Computed values

DFT-LDA predicts that the point defect Ge_In in InAlPAs (R3m) (1/7 substitution) has a calculated widest gap near the Fermi level of 0.713 eV and a calculated gap between filled and empty levels of 0.000 eV.
HSE gives a neutral Zn-on-Ge antisite in LiNbO3-type ZnGeO3 (R3c) (40-atom cell) a calculated widest gap near the Fermi level of 3.192 eV, a calculated gap between filled and empty levels of 0.280 eV, a net spin moment of the cell of 1.997 μB and a largest spin moment on one atom of 0.186 μB.